Calculated properties

[mTASK] Zn3SSeTe (space group Imm2, orthorhombic): hole conductivity effective mass (directional harmonic mean) = 0.345 m_0
[AM05] Al3P2As (space group P-4m2, tetragonal): hole conductivity effective mass (directional harmonic mean) = 0.328 m_0
[BEEF-vdW] GaAl3P3Sb (space group Amm2, orthorhombic): hole conductivity effective mass (directional harmonic mean) = 0.203 m_0, Hill shear modulus = 42.60 GPa, Hill-averaged Young's modulus = 106.4 GPa, isotropic Poisson ratio (VRH) = 0.248, empirically predicted hardness HV = 6.433 GPa
[r2SCAN] LiYPtSn (space group F-43m, cubic): hole conductivity effective mass (directional harmonic mean) = 0.234 m_0
[r2SCAN+D3(BJ)-ATM] Be3CdZn3Te7 (space group R3m): hole conductivity effective mass (directional harmonic mean) = 0.434 m_0
[PBEsol] HgMg4Se4Te (space group Imm2, orthorhombic) (remark: doubtful): hole conductivity effective mass (directional harmonic mean) = 0.413 m_0
[PBEsol] Ba3WO6 (space group C2/m, monoclinic): hole conductivity effective mass (directional harmonic mean) = 1.786 m_0, Hill shear modulus = 23.75 GPa, Hill-averaged Young's modulus = 66.03 GPa, isotropic Poisson ratio (VRH) = 0.390, vL (polycrystal) = 4.361 km/s, S-wave velocity of the polycrystalline material = 1.850 km/s
[r2SCAN] SrAl2P2 (space group P63/mmc, hexagonal): hole conductivity effective mass (directional harmonic mean) = 0.222 m_0, Hill shear modulus = 49.49 GPa, Hill-averaged Young's modulus = 120.0 GPa, elastic tensor component C11 = 138.8 GPa, elastic tensor component C12 = 36.71 GPa
[r2SCAN+rVV10] Rb6H4IBr (space group C2/m) (remark: doubtful): hole conductivity effective mass (directional harmonic mean) = 2.194 m_0
[r2SCAN] Cs2InSb (space group Amm2, orthorhombic): hole conductivity effective mass (directional harmonic mean) = 1.069 m_0
[PBEsol] CsLi2TeCl (space group I4mm, tetragonal): hole conductivity effective mass (directional harmonic mean) = 1.019 m_0, Hill shear modulus = 6.83 GPa, Hill-averaged Young's modulus = 17.61 GPa, elastic tensor component C11 = 35.05 GPa, elastic tensor component C12 = 3.30 GPa
[HLE17] ZnTiN2 (space group I-42d, tetragonal): hole conductivity effective mass (directional harmonic mean) = 1.105 m_0
[PBEsol] CaSnSe2 (space group R-3m, rhombohedral): hole conductivity effective mass (directional harmonic mean) = 0.246 m_0
[r2SCAN] Mg4ZnSSe4 (space group R3m, rhombohedral): hole conductivity effective mass (directional harmonic mean) = 0.522 m_0
[HSE06] Mg2LaTaO6 (space group R-3, rhombohedral) (remark: doubtful): hole conductivity effective mass (directional harmonic mean) = 1.429 m_0
[LDA] ScGa5N6 (space group P3m1, trigonal): hole conductivity effective mass (directional harmonic mean) = 0.560 m_0